(101) surface of α-cristobalite SiO2 with 4.9 Q³ silanols per nm², reaction Ta-O-H* + ZnEt2 → Ta-O-ZnEt* + C2H6 (next cycle's ligand exchange; following O-H* + TaCl5 → O-TaCl4* + HCl and then O-TaCl4* + H2O → O-TaCl3(OH)* + HCl and then O-TaCl3(OH)* + H2O → O-TaCl2(OH)2* + HCl and then O-TaCl2(OH)2* + H2O → O-TaCl(OH)3* + HCl and then O-TaCl(OH)3* + H2O → O-Ta(OH)4* + HCl; the grafted Ta is bonded to one O and one OH of the surface), simulation cell of area 1.63 nm² by transition-state theory on rev-vdW-DF2//r²SCAN+rVV10 (remark: r2SCAN+rVV10 missed its lab check on barriers) -> log10 of the gas-surface reaction rate per available site (s⁻¹) at a reactant partial pressure of 1 Torr and 200 °C 3.8, log10 of the gas-surface reaction rate per available site (s⁻¹) at a reactant partial pressure of 1 Torr and 300 °C 3.1, log10 of the gas-surface reaction rate per available site (s⁻¹) at a reactant partial pressure of 1 Torr and 400 °C 2.7, log10 k for the surface reaction of the adsorbed reactant (k in s⁻¹, 100 °C) 10.0, log10 k for the surface reaction of the adsorbed reactant (k in s⁻¹, 200 °C) 10.5, log10 k for the surface reaction of the adsorbed reactant (k in s⁻¹, 300 °C) 10.8